DFT results

Within PBE0-D3(BJ), the gas-phase reaction PBr3 → PBr2 + Br is found to have a length of the P-Br bond to the dissociating ligand before dissociation of 2.221 Å, a total bond order to the leaving ligand (Wiberg-Mayer analysis) of 0.97, a relaxed force constant of the dissociating bond of 198 N/m, a Bader charge of the leaving ligand in the reactant of -0.34 e and a vertical electronic dissociation energy (unrelaxed fragments) of 267 kJ/mol.